Q: What does ωB97X-D3(BJ) give for gaseous SiCl3(OH)⁻ (doublet, anion of: trichloro(hydroxy)silane)?
A: The most positive spin population of an individual chlorine atom from Hirshfeld analysis is 0.18 and the OH ligand Hirshfeld spin population is 0.03.

Q: What does ωB97X-D3(BJ) give for gaseous HfCl4(OMe2)⁻ (doublet, anion of: tetrachloro(dimethyl ether)hafnium)?
A: The most positive spin population of an individual chlorine atom from Hirshfeld analysis is 0.07 and the Hirshfeld spin population on the dimethyl ether ligand is 0.07.

Q: What does ωB97X-D3(BJ) give for gaseous AlCl2(NiPr2)⁻ (doublet, anion of: dichloro(diisopropylamido)aluminium)?
A: The most positive spin population of an individual chlorine atom from Hirshfeld analysis is 0.08 and the Hirshfeld spin population on the diisopropylamido ligand is 0.12.

Q: What does ωB97X-D3(BJ) give for gaseous MoCl4(PMe3)2⁺ (doublet, cation of: tetrachlorobis(trimethylphosphine)molybdenum)?
A: The most positive spin population of an individual chlorine atom from Hirshfeld analysis is 0.05 and the Hirshfeld spin population on each trimethylphosphine ligand is -0.01.

Q: What does ωB97X-D3(BJ) give for gaseous SnCl3(OtBu)⁺ (doublet, cation of: (tert-butoxo)trichlorotin) (remark: the ion is at best metastable)?
A: The most positive spin population of an individual chlorine atom from Hirshfeld analysis is 0.01 and the Hirshfeld spin population of the tert-butoxy group is 0.98.

Task: estimate the ωB97X-D3(BJ) result for gaseous MoCl3Br2 (name: dibromotrichloromolybdenum).
Answer: most positive spin population of an individual chlorine atom from Hirshfeld analysis 0.07 and Hirshfeld spin population on each Br atom 0.03